Relaxed structures from a DFT study of Ge on Sb's site at the Sb core of the 90° Shockley partial in GaSb (F-43m)

They can include metastable forms and reference structures, such as a clean host or a free molecule. Learned potentials proposed many of the starting structures, and made any amorphous part.

The defect in the dipole's cell (Ga288GeSb287, charge -1), relaxed in r2SCAN:
576
Lattice="21.2393 -21.3152 0.0118 23.7565 21.3152 -0.032 0 0 17.3492" pbc="T T T"
Sb 22.116 -18.208 0.011
Ga 24.592 -17.31 0.01
Sb 24.487 -14.653 0.007
Sb 16.97 -14.641 0.008
Ga 19.479 -13.752 0.011
Ga 26.954 -13.718 0.001
Sb 11.88 -11.1 0.018
Sb 19.444 -11.089 0.008
Sb 26.921 -11.076 -0.002
Ga 21.953 -10.206 0.005
Sb 29.43 -7.561 -0.006
Sb 21.987 -7.546 0.006
Ga 24.495 -6.654 0.001
Ga 31.92 -6.691 0.015
Ga 9.302 -6.62 0.016
Ga 16.983 -6.646 -0.001
Sb 9.211 -3.956 0.018
Sb 24.617 -3.994 0.002
Sb 31.967 -4.044 0.006
Ga 4.144 -3.103 0.017
Ga 19.658 -3.108 0
Ga 27.129 -3.092 -0.011
Sb 20.015 -0.46 0.001
Ga 1.224 0.448 0.033
Sb 22.858 3.102 -0.003
Sb 38.341 3.058 -0.002
Sb 15.518 3.234 -0.002
Ga 25.385 4.006 -0.006
Ga 40.835 4.013 -0.013
Ga 17.997 4.056 0.001
Sb 33.098 6.591 0.018
Sb 18.066 6.689 0.005
Sb 25.502 6.664 -0.003
Ga 28.026 7.543 0
Ga 35.626 7.517 -0.01
Ga 20.551 7.564 -0.003
Sb 20.573 10.211 0.001
Sb 28.063 10.209 -0.003
Ga 15.606 11.057 0.023
Ga 23.06 11.108 -0.008
Ga 30.581 11.096 0.011
Sb 23.02 13.763 -0.011
Sb 30.554 13.766 -0.005
Ga 18.048 14.578 -0.016
Ga 25.512 14.656 -0.013
Sb 25.405 17.313 -0.02
Ga 20.392 18.182 -0.019
Sb 3.768 -0.448 0.098
Ga 8.599 0.43 0.077
Ga 33.079 3.892 0.05
Sb 15.575 13.693 0.062
Ga 34.469 -3.253 0.186
Ga 14.951 0.675 0.34
Sb 34.975 -0.668 0.64
Ga 12.661 0.662 1.337
Sb 37.602 -0.652 1.907
Sb 13.228 -3.86 2.001
Sb 11.879 3.154 2.021
Sb 30.627 -11.097 2.143
Ga 13.173 -6.549 2.093
Ga 15.859 -3.045 2.141
Sb 31.104 -0.497 2.105
Sb 23.738 -0.445 2.149
Ga 26.294 0.455 2.085
Ga 42.499 0.467 2.135
Ga 7.029 4.054 2.12
Ga 14.289 4.148 2.132
Ga 9.417 7.591 2.095
Sb 21.645 17.289 2.148
Ga 24.114 18.193 2.146
Sb 18.381 -18.195 2.175
Ga 20.872 -17.296 2.18
Sb 20.75 -14.643 2.175
Sb 28.189 -14.622 2.151
Ga 15.653 -13.799 2.178
Ga 23.243 -13.757 2.172
Sb 15.65 -11.109 2.17
Sb 23.201 -11.101 2.169
Ga 33.126 -10.283 2.158
Ga 10.622 -10.165 2.191
Ga 18.174 -10.209 2.179
Ga 25.691 -10.202 2.17
Sb 33.114 -7.658 2.163
Sb 25.717 -7.551 2.169
Sb 10.634 -7.466 2.179
Sb 18.212 -7.535 2.186
Ga 20.742 -6.658 2.177
Ga 28.212 -6.67 2.16
Sb 5.453 -3.968 2.194
Sb 20.868 -3.995 2.183
Sb 28.308 -4.015 2.16
Ga 37.995 -3.264 2.164
Ga 30.806 -3.155 2.182
Ga 23.398 -3.095 2.166
Ga 7.961 -3.021 2.23
Sb 16.415 -0.43 2.243
Ga 18.908 0.446 2.202
Ga 5.081 0.457 2.249
Sb 4.593 3.1 2.168
Sb 19.15 3.102 2.172
Sb 26.642 3.103 2.151
Ga 36.926 3.851 2.162
Ga 21.648 3.999 2.169
Ga 29.217 3.954 2.151
Sb 29.299 6.633 2.158
Sb 36.882 6.563 2.153
Sb 21.764 6.655 2.166
Sb 14.352 6.758 2.167
Ga 31.844 7.496 2.2
Ga 16.846 7.565 2.174
Ga 24.263 7.559 2.166
Sb 16.851 10.197 2.187
Sb 24.303 10.219 2.165
Sb 31.869 10.194 2.176
Ga 19.328 11.089 2.17
Ga 26.809 11.113 2.164
Sb 19.286 13.735 2.168
Sb 26.786 13.777 2.16
Ga 21.759 14.636 2.159
Ga 29.294 14.682 2.166
Sb 23.765 20.852 2.156
Ga 35.587 -6.808 2.277
Sb 34.284 2.998 2.285
Sb 35.554 -4.18 2.378
Sb 7.673 -0.357 2.414
Ga 33.559 0.422 2.591
Sb 12.671 -0.379 3.87
Ga 12.08 -2.974 4.225
Sb 41.215 -0.465 4.243
Ga 29.879 0.441 4.233
Ga 38.633 0.444 4.196
Ga 10.673 4.107 4.22
Sb 10.656 6.736 4.248
Sb 22.125 -18.204 4.348
Ga 24.601 -17.306 4.349
Sb 16.967 -14.655 4.341
Sb 24.48 -14.657 4.342
Ga 19.479 -13.764 4.342
Ga 26.958 -13.767 4.335
Sb 19.446 -11.102 4.341
Sb 26.907 -11.121 4.334
Ga 29.389 -10.251 4.319
Ga 14.392 -10.161 4.328
Ga 21.955 -10.216 4.339
Sb 21.99 -7.557 4.338
Sb 29.383 -7.619 4.329
Sb 14.41 -7.466 4.302
Ga 31.883 -6.847 4.333
Ga 24.493 -6.657 4.335
Sb 31.881 -4.231 4.332
Sb 24.613 -4.001 4.331
Ga 4.11 -3.117 4.35
Ga 19.624 -3.085 4.348
Ga 27.12 -3.109 4.326
Sb 3.753 -0.458 4.35
Sb 27.389 -0.455 4.303
Ga 1.242 0.457 4.325
Sb 15.437 3.1 4.276
Sb 22.873 3.103 4.333
Sb 38.312 3.091 4.318
Sb 8.206 3.228 4.322
Ga 17.924 3.985 4.334
Ga 25.402 4.002 4.323
Ga 40.835 3.999 4.305
Sb 18.034 6.64 4.341
Sb 25.518 6.667 4.327
Ga 20.524 7.531 4.333
Ga 35.628 7.503 4.334
Ga 13.128 7.602 4.335
Ga 28.044 7.554 4.324
Sb 13.118 10.224 4.34
Sb 20.558 10.184 4.333
Sb 28.089 10.23 4.325
Ga 23.044 11.092 4.333
Ga 30.613 11.14 4.335
Sb 23.008 13.748 4.329
Sb 30.62 13.83 4.326
Ga 18.049 14.599 4.346
Ga 25.498 14.641 4.325
Sb 25.381 17.297 4.317
Ga 20.402 18.199 4.313
Sb 11.881 -11.11 4.353
Ga 16.958 -6.608 4.352
Ga 9.387 -6.5 4.356
Sb 39.209 -4.068 4.359
Sb 17.048 -3.935 4.362
Sb 9.412 -3.788 4.358
Sb 19.996 -0.439 4.422
Ga 15.156 0.428 4.391
Ga 22.549 0.451 4.358
Sb 30.438 3.058 4.356
Sb 33.093 6.585 4.404
Ga 15.618 11.037 4.367
Sb 15.599 13.662 4.41
Ga 34.291 -3.287 4.549
Ga 33.062 3.886 4.465
Ga 8.79 0.66 4.688
Sb 33.804 -0.693 5.065
Ga 11.072 0.651 5.691
Sb 31.154 -0.671 6.259
Sb 37.653 -0.507 6.437
Ga 42.484 0.453 6.417
Sb 11.819 3.14 6.369
Ga 9.428 7.575 6.439
Sb 18.355 -18.206 6.512
Ga 20.853 -17.311 6.515
Sb 20.738 -14.653 6.516
Sb 28.188 -14.613 6.519
Ga 23.234 -13.769 6.513
Ga 15.7 -13.747 6.509
Sb 15.673 -11.075 6.493
Sb 23.19 -11.112 6.511
Sb 30.631 -11.103 6.485
Ga 10.623 -10.17 6.522
Ga 18.195 -10.198 6.507
Ga 25.68 -10.219 6.501
Ga 33.118 -10.248 6.521
Sb 25.699 -7.57 6.506
Sb 33.108 -7.623 6.532
Sb 10.633 -7.473 6.521
Sb 18.231 -7.535 6.502
Ga 20.755 -6.658 6.505
Ga 28.193 -6.709 6.501
Ga 13.169 -6.553 6.492
Sb 28.258 -4.066 6.505
Sb 5.426 -4.004 6.507
Sb 20.882 -4 6.501
Sb 13.217 -3.861 6.481
Ga 30.75 -3.273 6.486
Ga 37.956 -3.171 6.512
Ga 23.41 -3.101 6.503
Ga 7.921 -3.049 6.505
Sb 23.762 -0.453 6.516
Ga 26.273 0.472 6.499
Sb 4.594 3.113 6.508
Sb 19.127 3.091 6.506
Sb 26.623 3.117 6.505
Ga 14.305 4.004 6.461
Ga 21.64 3.985 6.498
Ga 29.177 3.997 6.5
Ga 37.036 3.98 6.528
Ga 7.041 4.067 6.519
Sb 21.758 6.647 6.501
Sb 14.33 6.654 6.483
Sb 29.284 6.663 6.505
Sb 36.948 6.651 6.502
Ga 16.815 7.529 6.511
Ga 24.262 7.544 6.496
Ga 31.823 7.536 6.543
Sb 16.839 10.171 6.536
Sb 24.3 10.204 6.497
Sb 31.86 10.22 6.514
Ga 19.323 11.059 6.502
Ga 26.806 11.093 6.495
Sb 19.294 13.705 6.5
Sb 26.774 13.756 6.49
Ga 21.758 14.643 6.496
Ga 29.279 14.652 6.489
Sb 21.649 17.301 6.488
Ga 24.121 18.205 6.486
Sb 23.795 20.868 6.461
Ga 35.595 -6.796 6.586
Ga 15.812 -3.005 6.554
Sb 7.334 -0.434 6.611
Ga 18.681 0.45 6.582
Ga 4.853 0.451 6.556
Sb 34.517 3.052 6.641
Sb 35.559 -4.167 6.663
Sb 16.076 -0.346 6.738
Ga 35.224 0.475 6.975
Sb 11.072 -0.411 8.201
Sb 14.445 -7.516 8.638
Ga 11.71 -3.004 8.551
Sb 27.568 -0.458 8.601
Sb 41.379 -0.468 8.624
Ga 30.164 0.436 8.565
Ga 38.894 0.434 8.554
Sb 30.481 3.083 8.64
Ga 10.687 4.088 8.557
Sb 10.648 6.715 8.606
Ga 13.133 7.558 8.647
Sb 22.117 -18.208 8.686
Ga 24.593 -17.31 8.684
Sb 24.488 -14.653 8.682
Sb 16.971 -14.64 8.684
Ga 19.48 -13.751 8.687
Ga 26.954 -13.718 8.676
Sb 11.881 -11.099 8.695
Sb 19.444 -11.088 8.683
Sb 26.921 -11.077 8.674
Ga 14.404 -10.195 8.667
Ga 21.954 -10.206 8.68
Ga 29.413 -10.205 8.653
Sb 29.43 -7.561 8.67
Sb 21.986 -7.546 8.681
Ga 24.494 -6.655 8.678
Ga 31.921 -6.692 8.694
Ga 9.303 -6.62 8.69
Ga 16.984 -6.646 8.674
Sb 39.198 -4.101 8.66
Sb 9.211 -3.956 8.691
Sb 17.107 -3.984 8.668
Sb 24.615 -3.995 8.677
Sb 31.971 -4.044 8.7
Ga 4.144 -3.103 8.69
Ga 19.659 -3.107 8.675
Ga 27.127 -3.097 8.672
Sb 20.017 -0.46 8.676
Ga 1.225 0.448 8.707
Ga 22.533 0.454 8.661
Sb 8.268 3.108 8.657
Sb 22.858 3.102 8.672
Sb 38.342 3.061 8.686
Sb 15.518 3.234 8.673
Ga 25.385 4.006 8.673
Ga 40.838 4.014 8.665
Ga 17.997 4.055 8.675
Sb 33.099 6.592 8.701
Sb 18.066 6.688 8.679
Sb 25.502 6.665 8.672
Ga 28.025 7.543 8.677
Ga 35.626 7.518 8.671
Ga 20.551 7.564 8.671
Sb 13.124 10.185 8.658
Sb 20.573 10.211 8.676
Sb 28.063 10.208 8.671
Ga 15.606 11.058 8.704
Ga 23.06 11.108 8.666
Ga 30.58 11.096 8.685
Sb 23.021 13.763 8.664
Sb 30.554 13.767 8.668
Ga 18.049 14.576 8.66
Ga 25.513 14.655 8.661
Sb 25.406 17.313 8.654
Ga 20.393 18.181 8.66
Sb 3.769 -0.448 8.772
Ga 8.599 0.43 8.751
Ga 33.086 3.892 8.764
Sb 15.575 13.695 8.753
Ga 34.474 -3.244 8.887
Ga 14.95 0.674 9.015
Sb 34.954 -0.662 9.42
Ga 12.661 0.662 10.012
Sb 37.618 -0.662 10.59
Sb 13.229 -3.859 10.676
Sb 11.879 3.154 10.696
Sb 28.19 -14.621 10.827
Ga 23.243 -13.756 10.847
Sb 15.65 -11.108 10.845
Sb 23.202 -11.101 10.845
Sb 30.628 -11.095 10.819
Ga 33.127 -10.279 10.834
Ga 25.691 -10.202 10.846
Sb 33.115 -7.655 10.842
Sb 25.718 -7.551 10.844
Ga 28.212 -6.669 10.837
Ga 13.174 -6.548 10.768
Sb 28.309 -4.016 10.839
Ga 37.979 -3.279 10.846
Ga 23.398 -3.094 10.844
Ga 15.859 -3.045 10.816
Sb 31.148 -0.502 10.81
Sb 23.742 -0.445 10.828
Ga 26.299 0.454 10.776
Ga 42.507 0.468 10.813
Sb 4.594 3.1 10.842
Sb 19.15 3.102 10.846
Sb 26.644 3.103 10.828
Ga 36.909 3.849 10.849
Ga 21.648 3.999 10.844
Ga 29.219 3.958 10.841
Ga 7.03 4.055 10.794
Ga 14.289 4.148 10.806
Sb 29.299 6.636 10.836
Sb 36.883 6.562 10.831
Sb 21.764 6.655 10.841
Sb 14.352 6.758 10.842
Ga 9.417 7.593 10.77
Ga 16.846 7.564 10.849
Ga 24.263 7.56 10.841
Sb 24.304 10.22 10.839
Ga 19.329 11.089 10.845
Ga 26.809 11.114 10.838
Sb 19.287 13.734 10.844
Sb 26.786 13.778 10.834
Ga 21.76 14.635 10.834
Ga 29.294 14.682 10.84
Sb 21.648 17.288 10.825
Ga 24.116 18.193 10.821
Sb 23.77 20.852 10.831
Sb 18.384 -18.194 10.853
Ga 20.873 -17.295 10.856
Sb 20.75 -14.642 10.851
Ga 15.652 -13.798 10.854
Ga 10.622 -10.163 10.867
Ga 18.175 -10.208 10.854
Sb 10.634 -7.464 10.853
Sb 18.213 -7.535 10.861
Ga 20.742 -6.658 10.852
Sb 5.454 -3.968 10.868
Sb 20.869 -3.994 10.858
Ga 30.802 -3.148 10.876
Ga 7.962 -3.02 10.904
Sb 16.415 -0.43 10.917
Ga 18.908 0.446 10.877
Ga 5.081 0.457 10.923
Ga 31.843 7.503 10.878
Sb 16.852 10.196 10.864
Sb 31.868 10.199 10.85
Ga 35.58 -6.78 10.961
Sb 34.287 2.963 10.979
Sb 35.526 -4.151 11.103
Sb 7.673 -0.357 11.088
Ga 33.598 0.374 11.484
Sb 12.67 -0.379 12.544
Ga 12.08 -2.974 12.899
Sb 41.221 -0.465 12.917
Ga 29.913 0.417 12.941
Ga 38.641 0.437 12.876
Ga 10.673 4.108 12.894
Sb 10.656 6.737 12.923
Sb 22.126 -18.204 13.023
Ga 24.602 -17.305 13.024
Sb 16.967 -14.656 13.016
Sb 24.481 -14.655 13.017
Ga 19.478 -13.764 13.017
Ga 26.959 -13.764 13.01
Sb 11.881 -11.108 13.028
Sb 19.446 -11.102 13.015
Sb 26.91 -11.118 13.009
Ga 14.392 -10.159 13.003
Ga 21.955 -10.216 13.014
Ga 29.391 -10.243 12.994
Sb 21.991 -7.557 13.013
Sb 29.39 -7.612 13.004
Sb 14.411 -7.465 12.976
Ga 31.888 -6.825 13.008
Ga 24.494 -6.655 13.011
Ga 16.958 -6.607 13.027
Ga 9.387 -6.498 13.031
Sb 31.907 -4.215 13.01
Sb 39.209 -4.07 13.036
Sb 24.615 -4 13.007
Sb 17.048 -3.935 13.037
Sb 9.412 -3.787 13.033
Ga 4.112 -3.117 13.024
Ga 19.624 -3.085 13.023
Ga 27.121 -3.106 13.004
Sb 3.754 -0.458 13.025
Sb 27.411 -0.455 12.983
Ga 1.244 0.457 13.001
Ga 22.548 0.451 13.034
Sb 30.447 3.049 13.032
Sb 15.437 3.1 12.95
Sb 22.873 3.103 13.008
Sb 38.312 3.085 12.993
Sb 8.206 3.228 12.997
Ga 17.924 3.984 13.009
Ga 25.401 4.002 12.999
Ga 40.831 3.998 12.981
Sb 18.035 6.639 13.015
Sb 25.518 6.668 13.002
Ga 20.525 7.531 13.008
Ga 35.626 7.505 13.008
Ga 13.128 7.604 13.009
Ga 28.043 7.558 13
Sb 13.118 10.226 13.015
Sb 20.559 10.184 13.008
Sb 28.089 10.233 13.001
Ga 15.617 11.042 13.041
Ga 23.045 11.092 13.008
Ga 30.612 11.143 13.01
Sb 23.009 13.748 13.004
Sb 30.62 13.833 13.001
Ga 18.049 14.601 13.022
Ga 25.499 14.641 12.999
Sb 25.383 17.296 12.992
Ga 20.401 18.199 12.988
Sb 19.995 -0.439 13.097
Ga 15.156 0.429 13.065
Ga 33.069 3.895 13.14
Sb 33.091 6.591 13.076
Sb 15.597 13.667 13.083
Ga 34.257 -3.107 13.245
Ga 8.789 0.661 13.363
Ge 33.807 -0.709 13.745
Ga 11.072 0.651 14.366
Sb 31.297 -0.66 14.906
Sb 11.819 3.14 15.043
Ga 30.757 -3.229 15.142
Sb 37.634 -0.508 15.101
Ga 42.485 0.452 15.092
Ga 14.305 4.005 15.136
Ga 9.428 7.577 15.113
Sb 23.796 20.868 15.137
Sb 18.356 -18.207 15.186
Ga 20.853 -17.31 15.189
Sb 20.738 -14.653 15.19
Sb 28.188 -14.613 15.194
Ga 15.695 -13.75 15.183
Ga 23.235 -13.767 15.188
Sb 15.672 -11.077 15.167
Sb 23.192 -11.11 15.186
Sb 30.632 -11.102 15.159
Ga 10.623 -10.169 15.196
Ga 18.193 -10.199 15.181
Ga 25.682 -10.215 15.175
Ga 33.117 -10.244 15.195
Sb 25.705 -7.565 15.18
Sb 33.109 -7.62 15.203
Sb 10.634 -7.472 15.196
Sb 18.23 -7.536 15.177
Ga 20.755 -6.658 15.18
Ga 28.199 -6.697 15.174
Ga 13.169 -6.553 15.166
Sb 28.272 -4.055 15.178
Sb 5.427 -4.003 15.183
Sb 20.882 -4 15.176
Sb 13.217 -3.861 15.156
Ga 37.944 -3.166 15.18
Ga 23.41 -3.1 15.177
Ga 7.922 -3.049 15.18
Ga 15.812 -3.005 15.229
Sb 23.762 -0.453 15.19
Ga 4.853 0.451 15.231
Ga 26.275 0.469 15.17
Sb 4.594 3.114 15.183
Sb 19.127 3.091 15.181
Sb 26.626 3.116 15.177
Ga 21.639 3.985 15.172
Ga 29.18 3.997 15.166
Ga 37.016 3.968 15.195
Ga 7.041 4.067 15.194
Sb 21.758 6.647 15.176
Sb 36.944 6.643 15.173
Sb 14.33 6.654 15.157
Sb 29.284 6.664 15.178
Ga 16.816 7.528 15.184
Ga 24.262 7.544 15.171
Ga 31.821 7.541 15.213
Sb 16.84 10.17 15.207
Sb 24.3 10.205 15.173
Sb 31.86 10.224 15.188
Ga 19.323 11.06 15.177
Ga 26.806 11.094 15.17
Sb 19.294 13.705 15.174
Sb 26.774 13.757 15.166
Ga 21.758 14.642 15.17
Ga 29.279 14.653 15.164
Sb 21.651 17.3 15.161
Ga 24.122 18.205 15.161
Ga 35.589 -6.774 15.251
Sb 35.539 -4.147 15.3
Sb 7.334 -0.433 15.286
Ga 18.68 0.45 15.256
Sb 34.509 3.018 15.295
Sb 16.075 -0.346 15.412
Ga 35.132 0.391 15.474
Sb 11.072 -0.411 16.876
Ga 11.71 -3.004 17.226
Ga 30.184 0.415 17.155
Ga 38.882 0.428 17.213
Ga 10.687 4.088 17.231
Ga 14.403 -10.196 17.341
Ga 29.413 -10.205 17.327
Sb 14.445 -7.517 17.313
Sb 39.196 -4.099 17.323
Sb 17.106 -3.985 17.343
Sb 27.577 -0.456 17.269
Sb 41.371 -0.468 17.295
Ga 22.531 0.454 17.331
Sb 8.268 3.108 17.332
Sb 30.479 3.07 17.303
Sb 10.648 6.714 17.28
Ga 13.132 7.558 17.322
Sb 13.124 10.185 17.33
